Formula  Space group  System  Functional  Result
GaAl3PAs3  Cm  -  LDA  volume 22 Å³/atom
Ga$_2$SiS  I-42d  +2% uniaxial strain along [100], other dimensions held  PET-OMat-S (machine-learned potential)  energy relative to the unstrained cell 2.549 meV/atom; uniaxial stress, positive in tension 1.820 GPa